DFT results

crystal, space group, case, method, remark, "mean initial-state La 3d binding energy shift of 2 atoms at 3.3 Å from the defect centre, relative to the pristine crystal [eV]", "mean initial-state La 3d binding energy shift of 2 atoms at 3.4 Å from the defect centre, relative to the pristine crystal [eV]", initial-state ΔBE(La 3d) vs. defect-free crystal (single atom at r = 4.8 Å from defect center) [eV]
hexagonal lanthana, #164, "Al_La–Zr_La pair, in the q = -1 charge state", DFT (r2SCAN), "such values missed their lab check, which had only other elements", -0.05, 0.02, 0.12